1. B2 Ba2 Cl1 Ho1 O6 [No. 11]: r2SCAN area percentage of the strongest Raman peak 11